Computed values

Cs2O11Pb2Si4 (Fmm2, orthorhombic) by r2SCAN → net magnetic moment μ 0.00 μB/atom
CaLi2Mg2Tl5 (P4/mmm, tetragonal) by PBEsol → formation enthalpy -0.24 eV atom⁻¹
B4Ra2Rh5 (Fmmm, orthorhombic) by r2SCAN → ρ 9.79 g/cc, energy above the convex hull of competing phases 43 meV/atom, atomisation energy per atom 5.40 eV atom⁻¹, total DOS at the Fermi energy 0.44 per eV per atom
AlNb3Zr2 (P63/mmc, hexagonal) by PBEsol → net magnetic moment μ 0.00 μB/atom
β-O7P2Zn2 (C2/m, monoclinic) by a calculation of effective masses (r2SCAN on HSE06's structure, without spin-orbit coupling) → mh* along the lightest direction 0.97 m₀, hole effective mass in the heaviest direction 5.73 m₀, energy separation to the next band at the valence band maximum 0.56 eV, smallest vertical gap to the next band up among states near the conduction band edge 3.10 eV, closest approach in energy of the top valence band to the next lower band around the VBM 0.41 eV
HgInMg (P4mm, tetragonal) by r2SCAN → volume 22.6 Å³ per atom
NiAs-type BiNi by r2SCAN+rVV10 → ħω_p (largest principal component) 6.78 eV, difference between the maximum and minimum plasma frequencies 1.09 eV
Ga2IrLi (Fm-3m, cubic) by r2SCAN → formation enthalpy -0.53 eV atom⁻¹